Task: estimate the r²SCAN result for scandium aluminate perovskite (space group Pnma).
Answer: modulus of elasticity in shear 132 GPa and Young's modulus E 331 GPa
In experiments on it, the shear modulus is 140 GPa (perovskite, isotropic aggregate).